| Crystal | Symmetry | Functional | First-neighbor distance r(Ag–Y) [Å] | First-neighbor distance r(Y–Se) [Å] |
|---|---|---|---|---|
| AgSe₃Y₄ | Cmmm | r2SCAN meta-GGA | 2.90 | 2.90 |